- clean Mo(110), Al atom (bonded to 4 Mo of the surface) of the adsorbed product of the step AlMe* → Al* + Me* (earlier: AlMe3 monomer dissociates at its bond to Me, then the fragment gives Me to the face), θ = 0.89 nm⁻²: r2SCAN+rVV10 (remark: the product may have lower forms) shortest bond length Al-Mo (to the surface) 2.55 Å, longest bond length Al-Mo (to the surface) 2.92 Å, height above the adsorbate-free surface's top heavy atom 1.9 Å